Q: What does r²SCAN give for an In atom (bonded to 6 O; 2.89 Å from the defect) at interstitial H (charge -1; as a hydroxyl; nearest metals Zn at 2.5 Å, Zn at 2.6 Å, Zn at 2.6 Å, In at 2.9 Å and In at 2.9 Å) in amorphous 5:1:3 indium-gallium-zinc oxide (remark: such values missed their lab check, which had only other elements; a learned potential made the glass; metals trap two of the electrons, and in HSE06 such forms are almost never as stable as charge +1; includes a lasting rearrangement of the glass)?
A: The quadrupole coupling C_Q of ¹¹⁵In is 137 MHz and the field-gradient asymmetry η is 0.39.

Task: estimate the HSE06 on r²SCAN geometries result for an O atom (bonded to 3 In; 2.72 Å from the defect) at interstitial H (charge +1; as a hydroxyl; nearest metals Ga at 2.4 Å, In at 2.7 Å, Ga at 3.0 Å, Ga at 3.0 Å and In at 3.1 Å) in amorphous indium gallium oxide with an atomic In:Ga ratio of 1:1 (remark: such values missed their lab check; a learned potential made the glass).
Answer: quadrupole coupling C_Q of ¹⁷O 3.52 MHz

Task: estimate the r²SCAN result for interstitial N in nickel disilicide (space group No. 225) (remark: the real crystal may never be dilute in its defects).
Answer: relaxation volume (192-site supercell) 12.2 Å³, distance from the defect atom to the nearest Si atom 1.67 Å and Bader charge of the N defect atom -2.08 e

Task: estimate the PBEsol on HSE06 geometries result for F on O's site in θ-Al2O3 (space group C2/m) (charge 0, spin 1/2, on the O site with 3 Al at a mean 1.79 Å, about Cs symmetry, nucleus: O with 3 Al at 1.76 to 1.87 Å, 3.05 Å from the atom with the most spin) (remark: this charge is never the stable one).
Answer: isotropic ¹⁷O hyperfine coupling a -33.0 MHz, axial ¹⁷O hyperfine coupling b (A∥ = a + 2b) -3.38 MHz, quadrupole coupling eQVzz/h of ¹⁷O 2.92 MHz and net spin on the atom (in its Voronoi cell) 0.041 electrons

Q: What does r²SCAN on PBEsol geometries give for randomly placed N vacancies in HfN (space group Fm-3m) (12.0 per 100 lattice sites, or 24% of the N sites)?
A: The density of states at the Fermi level is 0.35 states/(eV atom).

Q: What does r²SCAN ΔSCF on r²SCAN+rVV10 geometries give for a surface O atom (bonded to Si, and to Hf of the adsorbate; 0.3 Å below the adsorbate-free surface's top heavy atom) beside the adsorbed product of the step O-HfI3* + H2O → O-HfI2(OH)* + HI (earlier: HfI4 binds at O-H and loses I as HI) on OH-terminated α-cristobalite SiO2(101) bearing 4.9 single Si–OH groups per square nanometer (adsorbed at a surface density of 0.61 × 10¹⁴ per cm²) (remark: its lab check passed, but had no case like this; the product may have lower forms)?
A: The core-level O 1s binding energy (from the vacuum level of the adsorbate-free surface, calibrated to one measured line) is 537.23 eV, the core-level O 1s binding-energy shift (relative to the substrate's own line) is -0.74 eV, the initial-state part of the O 1s shift (relative to the substrate's own line) is 0.03 eV and the final-state (screening) part of the O 1s shift (relative to the substrate's own line) is -0.77 eV.

Task: estimate the LAK on r²SCAN geometries result for a Ga atom (bonded to 5 O; 2.91 Å from the defect) at interstitial H (charge -1; as a hydroxyl; nearest metals Ga at 2.4 Å, Zn at 2.6 Å, Zn at 2.6 Å, In at 2.8 Å and Ga at 2.9 Å) in amorphous In-Ga-Zn oxide (In:Ga:Zn = 2:2:1) (remark: such values missed their lab check; a learned potential made the glass; it may ionize in a larger cell; metals trap two of the electrons, and in HSE06 such forms are almost never as stable as charge +1).
Answer: quadrupole coupling C_Q of ⁷¹Ga -10.0 MHz

Q: What does r²SCAN on r²SCAN+rVV10 geometries give for a surface O atom (bonded to 3 Zr; 1.2 Å below the surface's top heavy atom; one of 9 alike) of hydroxylated (-111) face of monoclinic-phase ZrO2 bearing 4.5 bridging OH groups per square nanometer?
A: The Bader charge of O (ground state) is -1.34 e, the Bader charge of O (with the core hole, counting its charge) is -0.82 e and the range of the initial-state O 1s shifts over the like atoms (highest less lowest) is 0.35 eV.

Q: What does rev-vdW-DF2//r²SCAN+rVV10 give for CH2 on Si(100)-(2×1) with each dimer atom capped by a single H (molecular adsorption, coverage 0.85 nm⁻²) (remark: not checked against measurements; at best metastable, as a reacted form is lower in r2SCAN+rVV10; a bond of the surface opens)?
A: The adsorption energy (negative if bound) is -1.87 eV.

Q: What does r²SCAN give for an O atom (bonded to 3 In and 1 Zn; 3.56 Å from the defect) at interstitial H (charge -1; as a hydroxyl; nearest metals In at 2.7 Å, In at 2.8 Å, Ga at 3.2 Å, In at 3.5 Å and Zn at 3.5 Å) in amorphous InGaZnO4 generated with a cooling rate of 270 K/ps (remark: such values missed their lab check; a learned potential made the glass; it may ionize in a larger cell; metals trap two of the electrons, and in HSE06 such forms are almost never as stable as charge +1)?
A: The quadrupole coupling C_Q of ¹⁷O is -2.18 MHz and the field-gradient asymmetry η is 0.27.

Task: estimate the GGA-PBEsol result for an atomic H adsorbate on the (0001)-oriented surface of ruthenium (space group No. 194) (unreconstructed vicinal (01-19) surface with alternating A and B steps, mean terrace width 10.5 Å, H in an fcc site at the close-packed B step (triangular microfacet), bound to 2 step-edge and 1 terrace Ru atoms, one H per 8.1 Å of step length) (remark: not checked against measurements).
Answer: energy relative to its best terrace site -0.03 eV

Q: What does LC-ωPBE-D3(BJ)/SMD//B3LYP-D4 with no outer waters give for the aqueous conversion of [In(HPO4)(H2O)5]⁺ (octahedral, singlet, ligand bound by 1 phosphoryl O, protonated at phosphoryl O) to [In(HPO4)(H2O)4]⁺ (octahedral, singlet, ligand bound by 2 phosphoryl O, protonated at phosphoryl O) (balanced by liquid water; ligand, in any protonation state: phosphate) (remark: not checked against measurements)?
A: The standard Gibbs energy change at 25 °C is 11.6 kJ/mol.